Computed values

Within r2SCAN+rVV10, orthorhombic In2GeS4 (Imma, No. 74) is found to have a formation energy of -0.6 eV/atom. hexagonal Mg2B3C3 (P63/mcm, No. 193) was studied in r²SCAN, where its formation energy equals -0.1 eV/atom. tetragonal Sr2CaAlO4F (P4/mbm, No. 127) was studied in HSEsol, where its formation energy equals -3.3 eV/atom. orthorhombic KBaZnAlTe4 (I222, No. 23) was studied in r2SCAN+rVV10, where its formation energy equals -1.1 eV/atom. monoclinic Sr4SiTeSe (Cc, No. 9) was studied in r2SCAN+rVV10, where its formation energy equals -1.4 eV/atom. Within r²SCAN, rhombohedral CuZr8N8S5 (R3m, No. 160) is found to have a formation energy of -1.8 eV/atom. Within r²SCAN, Li3NdAs2 (P-3m1) is found to have a formation energy of -1.2 eV/atom. BeAlF5 (P4/n) was studied in r²SCAN, where its formation energy equals -3.7 eV/atom. Within r²SCAN, orthorhombic Y4Ni3Si (Pmm2, No. 25) is found to have a formation energy of -0.5 eV/atom. Within r2SCAN+rVV10, triclinic (H3O)8NiSn3Cl24·32H2O (P-1, No. 2) is found to have a formation energy of -1.1 eV/atom. Within r²SCAN, triclinic Al5V5O20·H2O (P1, No. 1) is found to have a formation energy of -2.6 eV/atom. Within r²SCAN, hexagonal ScInSe2 (P63/mmc, No. 194) is found to have a formation energy of -1.4 eV/atom. Within r²SCAN, monoclinic Li4CdGe2TeSe6 (C2, No. 5) is found to have a formation energy of -0.9 eV/atom. Within PBEsol, Ta2Os5GeB2 (P4/mbm) is found to have a formation energy of -0.4 eV/atom. tetragonal ScNbSi (I4/mmm, No. 139) was studied in r²SCAN, where its formation energy equals -0.7 eV/atom. monoclinic Ti7TcO16 (C2/c, No. 15) was studied in r²SCAN, where its formation energy equals -3.1 eV/atom.